With SevenNet-0 (machine-learned potential), we obtain for LaTiO2S (P4/mmm) a mean atomic volume of 15.3 Å^3/atom.